We ran a learned potential (on structures that it relaxed and DFT didn't) on Zn11Fe6Ti6O32 (space group R-3m, No. 166) (ion: Li, by: interstitial, directions: 1) and found that its migration barrier for interstitial Li along the easiest path, by a learned potential is 2.54 eV.